With r2SCAN meta-GGA, we obtain for Ir$_3$Ga [Cmmm] a ΔH$_f$ of -0.16 eV/atom.
Calculations on Mg$_2$SeTe [P3m1] with optB88-vdW yield a ΔH$_f$ of -1.17 eV/atom.
With LAK, we obtain for Au$_2$CdSnTe$_4$ [I$\bar{4}$2m] (remark: doubtful: it includes the strain energy of another functional's geometry) a ΔH$_f$ of -0.25 eV/atom.
With r²SCAN+D3(BJ)-ATM, we obtain for SrZn$_2$F$_6$ [C2/m] (remark: doubtful: it includes the strain energy of another functional's geometry) a ΔH$_f$ of -3.12 eV/atom.
Calculations on Hf$_3$TiN$_4$ [Pmm2] with r²SCAN+rVV10 yield a ΔH$_f$ of -2.00 eV/atom.
With r2SCAN meta-GGA, we obtain for Ga$_2$AlSbAs$_2$ [Cm] a ΔH$_f$ of -0.40 eV/atom.
With SevenNet-0 (machine-learned potential), we obtain for La$_2$O [P4/mmm] a ΔH$_f$ of -1.88 eV/atom.
Calculations on NbV$_2$Al [I4/mmm] with HSE06 hybrid DFT yield a ΔH$_f$ of -0.18 eV/atom.